Crystal	Symmetry	Functional	Result
CuPt-ordered GaAs₀.₅P₀.₅	No. 160	DFT-r2SCAN	smallest principal value of the conduction-band effective mass tensor 0.15 m_e; electron effective mass in the heaviest direction 0.27 m_e; CB to CB+1 separation ΔE at the CBM k-point 0.22 eV; closest approach in energy of the next band to the lowest conduction band in the vicinity of the CBM 0.18 eV; energy of the lowest opposite-spin conduction state above the conduction band minimum 0.00 eV; hole effective mass in the lightest direction 0.27 m_e
Ba₅Ta₄O₁₅	No. 164	a calculation of effective masses (r²SCAN on HSE06's structure, without spin-orbit coupling)	smallest principal value of the conduction-band effective mass tensor 0.92 m_e; electron effective mass in the heaviest direction 21.55 m_e; m*_DOS,e 1.64 m_e; CB to CB+1 separation ΔE at the CBM k-point 0.11 eV; closest approach in energy of the next band to the lowest conduction band in the vicinity of the CBM 0.04 eV; energy of the lowest opposite-spin conduction state above the conduction band minimum 0.00 eV
Ag₂AlBS₄	No. 82	DFT-r2SCAN	smallest principal value of the conduction-band effective mass tensor 0.27 m_e; electron effective mass in the heaviest direction 0.28 m_e; CB to CB+1 separation ΔE at the CBM k-point 0.15 eV; closest approach in energy of the next band to the lowest conduction band in the vicinity of the CBM 0.11 eV; energy of the lowest opposite-spin conduction state above the conduction band minimum 0.00 eV; hole effective mass in the lightest direction 0.92 m_e
Ba2In2O5	Ima2	a calculation of effective masses (r²SCAN on HSE06's structure, without spin-orbit coupling)	smallest principal value of the conduction-band effective mass tensor 0.27 m_e; electron effective mass in the heaviest direction 0.31 m_e; m*_DOS,e 0.28 m_e; CB to CB+1 separation ΔE at the CBM k-point 2.56 eV; closest approach in energy of the next band to the lowest conduction band in the vicinity of the CBM 2.42 eV; energy of the lowest opposite-spin conduction state above the conduction band minimum 0.00 eV
Mg2Ge3O8	P4332	DFT-r2SCAN	smallest principal value of the conduction-band effective mass tensor 0.36 m_e; electron effective mass in the heaviest direction 0.36 m_e; CB to CB+1 separation ΔE at the CBM k-point 2.01 eV; closest approach in energy of the next band to the lowest conduction band in the vicinity of the CBM 1.91 eV; energy of the lowest opposite-spin conduction state above the conduction band minimum 0.00 eV; hole effective mass in the lightest direction 22.42 m_e
rock-salt magnesia	-	a calculation of effective masses (r²SCAN on HSE06's structure, without spin-orbit coupling)	smallest principal value of the conduction-band effective mass tensor 0.37 m_e; electron effective mass in the heaviest direction 0.37 m_e; m*_DOS,e 0.37 m_e; energy of the lowest opposite-spin conduction state above the conduction band minimum 0.00 eV; average hole effective mass 2.24 m_e; hole effective mass in the lightest direction 2.24 m_e
Rb₂AgNbSe₄	No. 70	DFT-r2SCAN	smallest principal value of the conduction-band effective mass tensor 2.01 m_e; electron effective mass in the heaviest direction 7.35 m_e; CB to CB+1 separation ΔE at the CBM k-point 0.07 eV; closest approach in energy of the next band to the lowest conduction band in the vicinity of the CBM 0.00 eV; energy of the lowest opposite-spin conduction state above the conduction band minimum 0.00 eV; hole effective mass in the lightest direction 0.80 m_e
Cs₅Te₃	No. 87	DFT-r2SCAN	smallest principal value of the conduction-band effective mass tensor 0.17 m_e; CB to CB+1 separation ΔE at the CBM k-point 2.65 eV; closest approach in energy of the next band to the lowest conduction band in the vicinity of the CBM 2.37 eV; energy of the lowest opposite-spin conduction state above the conduction band minimum 0.00 eV; hole effective mass in the lightest direction 4.93 m_e; highest hole effective mass in any crystal direction 17.45 m_e